DFT results

rhombohedral MgCd2Hg2S5 in R3m by AM05 -> volume 24.9 Å³ per atom
rhombohedral Ti2GaC in R-3m by r²SCAN -> volume 13.6 Å³ per atom